Computed values

BiSbSe$_{4}$ (Cm), temperature: 600, bands: hse06, carriers: electrons, doping: 19 / r2SCAN's bands fitted to HSE06's (with spin-orbit coupling) / band gap of the bands used, in HSE06 with spin-orbit coupling 0.90 eV
Ti2NbCN2 (P-3m1) / anisotropic Eliashberg theory in r2SCAN / superconducting temperature by anisotropic Eliashberg theory in r2SCAN 7.6 K
KAl$_{2}$GeAs (P$\bar{3}$m1) / r2SCAN+rVV10 / net moment 0.00 μB/atom
SnTa$_{2}$O$_{6}$ (P2/c) / r2SCAN / density 7.27 g/cm³ / energy above competing phases 262 meV/atom / cohesive energy 6.51 eV/atom